{"formula": "CoCu5Ni2", "sg": "I4/mmm", "xc": "SevenNet-l3i5 (machine-learned potential)", "remark": "without LO-TO splitting", "top optical phonon [cm-1]": 274}
{"formula": "Cs2PbCl4", "sg": "C2/m", "xc": "WC", "volume [Å³/atom]": 33.7}
{"formula": "Pb4S3Te", "sg": "C2/m", "case": "+1.5% [100] uniaxial strain", "xc": "PBEsol", "remark": "doubtful: the gap is so narrow that the bands may be inverted", "hole mass (harmonic mean over directions) [m_e]": 0.121}
{"formula": "Cs4Rb4ZnHgBi4", "sg": "C2/m", "case": "at 1.5 GPa", "xc": "DD-RSH-CAM", "theoretical band gap [eV]": 1.53}
{"formula": "Ga8P2As4BiSb", "sg": "I-42m", "xc": "r²SCAN", "volume [Å³/atom]": 23.8}
{"formula": "In4AsSb3", "sg": "I-42m", "xc": "PBEsol", "energy of formation [eV/atom]": -0.10}
{"formula": "Ca4BiTe2Br", "sg": "Cmme", "xc": "PBEsol", "energy relative to the I4/mmm order [meV/atom]": 16.07}
{"formula": "InSc3STe5", "sg": "Cm", "xc": "HSE06", "remark": "doubtful: it includes the strain energy of another functional's geometry", "energy of formation [eV/atom]": -1.25}
{"formula": "Sr2Ca2Sb2Se", "sg": "I4/mmm", "xc": "LDA", "remark": "doubtful: it includes the strain energy of another functional's geometry", "energy of formation [eV/atom]": -1.25}
{"formula": "FeIn2SnO6", "sg": "R-3", "case": "spins alternating (10-10) planes", "xc": "HISS", "largest spin moment on one atom [μB]": 3.563}
{"formula": "Cu2ZnSiO4", "sg": "C2/m", "xc": "MACE-MPA-0 (machine-learned potential)", "energy of formation [eV/atom]": -1.56}
{"formula": "CuMoO4", "sg": "C2/c", "xc": "r²SCAN", "remark": "doubtful: it includes the strain energy of another functional's geometry", "energy of formation [eV/atom]": -1.59, "measured": "CuMoO4 (P-1): formation enthalpy = -225 kcal/mol (298 K)"}